Simulation summary

At the hybrid DFT (HSE06) level, N_O–Na_Mg in MgO (charge +3, spin 1/2, about C1 symmetry, nucleus: Mg with 5 O at 1.87 to 2.47 Å and 1 N at 1.96 Å, 1.96 Å from the atom with the most spin) shows a ²⁵Mg nuclear quadrupole coupling constant of 13.7 MHz, a quadrupolar asymmetry parameter η_Q of 0.08, a spin density integrated over the atom's Voronoi cell of 0.022 electrons, a s contribution to the site's PAW-sphere spin magnetisation of 0.003 electrons, a local p-channel spin population (PAW-sphere projection) of 0.005 electrons and an integrated d spin density inside the atomic PAW sphere of 0.006 electrons.